Calculated properties

PBEsol run on Sc4As3Se (Cmmm), fixed Sc4As3S cell finished: mean density of states in a window of roughly ±0.2 eV centred on EF = 0.230 states/eV per atom
PBEsol run on Pt2AuZn3 (P4/mmm), P = 4.5 GPa finished: mean density of states in a window of roughly ±0.2 eV centred on EF = 0.259 states/eV per atom
PBEsol run on Ta2VMo (Fm-3m) finished: mean density of states in a window of roughly ±0.2 eV centred on EF = 1.244 states/eV per atom, average electron speed at the Fermi level = 5.030 10⁵ m/s
SG4 run on GeSi8C (R3m) finished: mean density of states in a window of roughly ±0.2 eV centred on EF = 0.099 states/eV per atom